formula	space group	system	functional	result
Ir1 Pt4 Sc5	P4/mmm	neutral iridium monovacancy, simulation box of 40 atoms	r²SCAN	N(E) within ~0.4 eV of EF 0.588 states/eV per atom
Cu4 La1 Rh2	I4/mmm	zirconium-on-lanthanum substitution, substituted fraction x = 1/4	PET-OMAD-S (machine-learned potential)	ΔE_sub 0.16 eV
Al1 Ga2 In2 Sb5 (1 0 0)	I4̄m2	8.9-Å-thick slab	HSE	VBM depth below vacuum 4.94 eV
Mo1 Si6 Zr2	C222	-	GGA-PBEsol	E_f -0.61 eV per atom